First-principles data

ωB97M-V//ωB97X-D3(BJ) gives the unimolecular decomposition SiHCl3⁻ → Cl + SiHCl2⁻ in vacuum (remark: not checked against measurements) a D(0 K) of 2.78 eV.
ωB97M-V//ωB97X-D3(BJ) predicts that loss of F⁻ from gaseous GeH3F⁻ to give GeH3 (remark: not checked against measurements; the ion is at best metastable) has a D(0 K) of 1.58 eV.
ωB97M-V//ωB97X-D3(BJ) gives the gas-phase dissociation PbF⁻ → Pb⁻ + F (remark: not checked against measurements) a D(0 K) of 4.63 eV.
ωB97M-V//ωB97X-D3(BJ) predicts that the gas-phase dissociation NHSiMe3⁻ → (CH3)2SiNH + CH3⁻ (parent molecule: trimethylsilylaminyl radical) (remark: not checked against measurements) has a D(0 K) of 3.54 eV.
ωB97M-V//ωB97X-D3(BJ) gives the gas-phase dissociation Ta(O)Me3⁺ → Ta(O)Me2 + CH3⁺ (remark: not checked against measurements) a D(0 K) of 3.64 eV.
ωB97M-V//ωB97X-D3(BJ) predicts that the gas-phase dissociation CuCp(PF3)⁺ → Cu(PF3)⁺ + Cp (remark: not checked against measurements) has a D(0 K) of 2.39 eV.
ωB97M-V//ωB97X-D3(BJ) gives the gas-phase dissociation ZrCl2(NH2)⁻ → ZrCl(NH2) + Cl⁻ (remark: not checked against measurements; a ground state's spin is unsure) a D(0 K) of 2.80 eV.
ωB97M-V//ωB97X-D3(BJ) predicts that the gas-phase dissociation SiH(CF3)⁻ → Si(CF3) + H⁻ (remark: not checked against measurements) has a D(0 K) of 4.19 eV.
ωB97M-V//ωB97X-D3(BJ) gives the gas-phase dissociation SiH3(iBu)⁺ → SiH2(iBu)⁺ + H (remark: not checked against measurements) a D(0 K) of 1.07 eV.
ωB97M-V//ωB97X-D3(BJ) gives the gas-phase dissociation SnH3(NMe2)⁻ → SnH2(NMe2) + H⁻ (remark: not checked against measurements; the ion is at best metastable) a D(0 K) of 2.03 eV.
ωB97M-V//ωB97X-D3(BJ) gives the gas-phase fragmentation [V(NH2)2]⁺ → [V(NH2)]⁺ + NH2 (remark: not checked against measurements) a D(0 K) of 3.25 eV.
ωB97M-V//ωB97X-D3(BJ) gives the gas-phase release of a singly charged chlorine cation from HfCl3I⁺ to form HfCl2I (remark: not checked against measurements) a D(0 K) of 8.35 eV.
ωB97M-V//ωB97X-D3(BJ) predicts that the unimolecular decomposition of the free AsO(OH) cation to O + As(OH)⁺ (remark: not checked against measurements) has a D(0 K) of 3.41 eV.
ωB97M-V//ωB97X-D3(BJ) gives the unimolecular decomposition of the free AsH cation to H + As⁺ (remark: not checked against measurements; an atom's spin-orbit lowering may be too small) a D(0 K) of 2.96 eV.
ωB97M-V//ωB97X-D3(BJ) predicts that the gas-phase dissociation dmap⁺ (rearranged) → (CH3)2NCH2C(O)CH3⁺ + H (parent molecule: 1-dimethylamino-2-propoxyl radical) (remark: not checked against measurements) has a D(0 K) of 3.47 eV.
ωB97M-V//ωB97X-D3(BJ) gives gas-phase S–H bond cleavage in SH⁻ yielding S⁻ + H (remark: not checked against measurements) a D(0 K) of 3.81 eV.